DFT results

Co<sub>6</sub>NiTa<sub>2</sub>Si<sub>2</sub> in #156 was studied in SevenNet-l3i5 (machine-learned potential), where its formation energy equals -0.32 eV per atom. Within MACE-MPA-0 (machine-learned potential), HfGe<sub>7</sub>N<sub>8</sub>O<sub>4</sub> in #44 is found to have a formation energy of -0.69 eV per atom.